- AlGaSb2 (R3m), (0001) in-plane biaxial strain of -3%, no out-of-plane cell relaxation: LDA average nearest-neighbor distance ⟨d_NN⟩ 2.572 angstrom, minimum first-shell coordination distance d_min of Al 2.576 angstrom, maximum first-shell Al–neighbour separation r_max 2.608 angstrom
- epsilon-InSe, (0001) in-plane biaxial strain of +3%, no out-of-plane cell relaxation: PBE+D3(BJ) average nearest-neighbor distance ⟨d_NN⟩ 2.688 angstrom, minimum first-shell coordination distance d_min of Se 2.688 angstrom, maximum first-shell Se–neighbour separation r_max 2.688 angstrom
- ZrTe2, 2D sheet, uniaxially strained by +1% along a shortest lattice vector: PBE average nearest-neighbor distance ⟨d_NN⟩ 2.909 angstrom, vertical height h between the lowest and highest atoms 3.589 angstrom, minimum first-shell coordination distance d_min of Te 2.909 angstrom, maximum first-shell Te–neighbour separation r_max 2.915 angstrom, in-plane transverse strain -0.146 %
- Hf2GeSiO8 (I-4), +1.6% biaxial strain in the (001) plane, other dimensions held: PBEsol average nearest-neighbor distance ⟨d_NN⟩ 1.804 angstrom, minimum first-shell coordination distance d_min of Ge 1.789 angstrom, maximum first-shell Ge–neighbour separation r_max 1.789 angstrom
- SnAsSe3, 2D sheet, uniaxial ΔL/L_0 = +1.2% along the in-plane direction orthogonal to a shortest lattice vector: PBEsol average nearest-neighbor distance ⟨d_NN⟩ 2.483 angstrom, vertical height h between the lowest and highest atoms 3.554 angstrom, minimum first-shell coordination distance d_min of Se 2.378 angstrom, maximum first-shell Se–neighbour separation r_max 2.389 angstrom, in-plane transverse strain -0.854 %
- Pb3SnS4 (P4/mmm): PBEsol (remark: doubtful: the k-mesh, or the interpolation on it, may be too coarse) average nearest-neighbor distance ⟨d_NN⟩ 2.911 angstrom, minimum first-shell coordination distance d_min of Pb 2.925 angstrom, maximum first-shell Pb–neighbour separation r_max 2.995 angstrom
- NbNi9In2 (P4/mmm), on the lattice of NbNi9Al2: PBEsol average nearest-neighbor distance ⟨d_NN⟩ 2.490 angstrom, mean In-site bond distance (CN = 12) 2.525 angstrom
- In2SnTe4, 2D sheet, in the SnSc2Te4 lattice: PBE average nearest-neighbor distance ⟨d_NN⟩ 2.982 angstrom, vertical height h between the lowest and highest atoms 10.94 angstrom, mean In-site bond distance (CN = 6) 3.042 angstrom
- SnPb (F222), (100) in-plane biaxial strain of +1%, no out-of-plane cell relaxation: PBEsol average nearest-neighbor distance ⟨d_NN⟩ 3.118 angstrom, minimum first-shell coordination distance d_min of Pb 3.128 angstrom, maximum first-shell Pb–neighbour separation r_max 3.248 angstrom
- MoSe2, 2D sheet, in-plane ε_xx = ε_yy = +3%: PBE average nearest-neighbor distance ⟨d_NN⟩ 2.565 angstrom, vertical height h between the lowest and highest atoms 3.683 angstrom, minimum first-shell coordination distance d_min of Se 2.526 angstrom, maximum first-shell Se–neighbour separation r_max 2.697 angstrom
- NiTe (P63/mmc), in the PdTe lattice: PBEsol average nearest-neighbor distance ⟨d_NN⟩ 2.781 angstrom, mean Ni-site bond distance (CN = 8) 2.787 angstrom
- ReZrS3Te (P3m1), (0001) in-plane biaxial strain of +2.4%, no out-of-plane cell relaxation: PBE+D3(BJ) average nearest-neighbor distance ⟨d_NN⟩ 2.541 angstrom, minimum first-shell coordination distance d_min of Te 2.919 angstrom, maximum first-shell Te–neighbour separation r_max 2.919 angstrom
- AlGaCu (Fmmm), (001) in-plane biaxial strain of +3%, no out-of-plane cell relaxation: PBEsol average nearest-neighbor distance ⟨d_NN⟩ 2.580 angstrom, minimum first-shell coordination distance d_min of Ga 2.641 angstrom, maximum first-shell Ga–neighbour separation r_max 3.267 angstrom
- Sn3HfTi2O9 (P4mm), on the lattice of Pb3HfTi2O9: PBE average nearest-neighbor distance ⟨d_NN⟩ 2.009 angstrom, mean Sn-site bond distance (CN = 4) 2.401 angstrom
- GaBO3 (R-3c), in the InBO3 lattice: PBE average nearest-neighbor distance ⟨d_NN⟩ 1.569 angstrom, mean Ga-site bond distance (CN = 6) 2.186 angstrom
- SnSb2Te4, 2D sheet, in-plane ε_xx = ε_yy = +2.4%: PBE average nearest-neighbor distance ⟨d_NN⟩ 3.104 angstrom, vertical height h between the lowest and highest atoms 10.88 angstrom, minimum first-shell coordination distance d_min of Sn 3.189 angstrom, maximum first-shell Sn–neighbour separation r_max 3.189 angstrom
- BiSbSe2Te, sheet, +2% biaxial strain in its plane: PBE average nearest-neighbor distance ⟨d_NN⟩ 2.941 angstrom, vertical height h between the lowest and highest atoms 7.093 angstrom, minimum first-shell coordination distance d_min of Bi 2.901 angstrom, maximum first-shell Bi–neighbour separation r_max 3.274 angstrom
- Fe2RuPd (Pmmm), on the lattice of Fe2CoPd: PBEsol average nearest-neighbor distance ⟨d_NN⟩ 2.524 angstrom, mean Ru-site bond distance (CN = 12) 2.559 angstrom
- Al2Ag2SeS3 (C2), (001) in-plane biaxial strain of +3%, no out-of-plane cell relaxation: PBEsol average nearest-neighbor distance ⟨d_NN⟩ 2.382 angstrom, minimum first-shell coordination distance d_min of Ag 2.559 angstrom, maximum first-shell Ag–neighbour separation r_max 2.673 angstrom
- Ta4Co7Cu (C2/m), +1% biaxial strain in the (100) plane, other dimensions held: PBEsol average nearest-neighbor distance ⟨d_NN⟩ 2.478 angstrom, minimum first-shell coordination distance d_min of Cu 2.360 angstrom, maximum first-shell Cu–neighbour separation r_max 2.373 angstrom
- CdSiN2 (R3m), in the ZnSiN2 lattice: PBE+D3(BJ) average nearest-neighbor distance ⟨d_NN⟩ 1.760 angstrom, mean Cd-site bond distance (CN = 4) 2.058 angstrom
- Hg7SeSTe5 (Cm), (001) in-plane biaxial strain of +1.5%, no out-of-plane cell relaxation: LDA average nearest-neighbor distance ⟨d_NN⟩ 2.710 angstrom, minimum first-shell coordination distance d_min of Te 2.792 angstrom, maximum first-shell Te–neighbour separation r_max 2.834 angstrom
- Ga4PAs2Sb (I-42m), in the In4PAs2Sb lattice: PBEsol average nearest-neighbor distance ⟨d_NN⟩ 2.604 angstrom, mean Ga-site bond distance (CN = 4) 2.662 angstrom
- rock-salt CsCl, in the CsBr lattice: PBEsol average nearest-neighbor distance ⟨d_NN⟩ 3.601 angstrom, mean Cl-site bond distance (CN = 6) 3.601 angstrom
- NiRuGe2 (P21/m), (001) in-plane biaxial strain of +2.4%, no out-of-plane cell relaxation: PBEsol average nearest-neighbor distance ⟨d_NN⟩ 2.426 angstrom, minimum first-shell coordination distance d_min of Ni 2.404 angstrom, maximum first-shell Ni–neighbour separation r_max 2.603 angstrom
- Na3SbTe4 (Pm-3m), in the Ag3SbTe4 lattice: PBEsol average nearest-neighbor distance ⟨d_NN⟩ 2.936 angstrom, mean Na-site bond distance (CN = 6) 2.936 angstrom
- GaTe, 2D sheet, in-plane ε_xx = ε_yy = -0.5%: PBEsol average nearest-neighbor distance ⟨d_NN⟩ 2.542 angstrom, vertical height h between the lowest and highest atoms 5.479 angstrom, minimum first-shell coordination distance d_min of Ga 2.426 angstrom, maximum first-shell Ga–neighbour separation r_max 2.675 angstrom
- NaCoZr2F11 (C2/m), +2% uniaxial strain along [010], other dimensions held: PBEsol average nearest-neighbor distance ⟨d_NN⟩ 2.039 angstrom, minimum first-shell coordination distance d_min of F 1.944 angstrom, maximum first-shell F–neighbour separation r_max 2.517 angstrom
- InAuNiZr2 (Cmmm), [001], [010] shear strain component = +3.6%: PBEsol average nearest-neighbor distance ⟨d_NN⟩ 2.657 angstrom, minimum first-shell coordination distance d_min of In 2.866 angstrom, maximum first-shell In–neighbour separation r_max 3.375 angstrom
- CsInCl2 (Cmcm), on the lattice of CsNaCl2: r2SCAN average nearest-neighbor distance ⟨d_NN⟩ 2.934 angstrom, mean In-site bond distance (CN = 5) 2.958 angstrom
- ScInGa2O6 (R3), +3% shear strain between [1-100] and [11-20]: PBEsol average nearest-neighbor distance ⟨d_NN⟩ 1.966 angstrom, minimum first-shell coordination distance d_min of In 2.102 angstrom, maximum first-shell In–neighbour separation r_max 2.267 angstrom
- SnSi3O8 (C2/m), in the GeSi3O8 lattice: PBE average nearest-neighbor distance ⟨d_NN⟩ 1.776 angstrom, mean Sn-site bond distance (CN = 6) 1.985 angstrom